Computed values

formula, space group, system, functional, result
corundum (Al2O3), -, "vacancy-Ga pair (VO–GaAl), charge -1, spin 1/2, about C1 symmetry", r²SCAN on HSE06 geometries, N↑ − N↓ summed over all Al atoms 0.40 electrons; N↑ − N↓ summed over all Ga atoms 0.29 electrons; N↑ − N↓ summed over all O atoms 0.31 electrons
wurtzite AlN, P63mc, "O on N's site next to Sc on Al's site, charge 0, spin 1/2, about C1 symmetry", HSE06 hybrid DFT, N↑ − N↓ summed over all Al atoms 0.34 electrons; N↑ − N↓ summed over all N atoms 0.21 electrons; N↑ − N↓ summed over all O atoms 0.07 electrons; N↑ − N↓ summed over all Sc atoms 0.38 electrons